Calculated properties

[r2SCAN meta-GGA] Sr4Mg3Al5 [P63/mmc]: lightness (L*) = 84, CIELAB a* (+ red, − green) = -1, CIELAB yellow-blue coordinate b* = 3, CIE 1976 a,b chroma = 3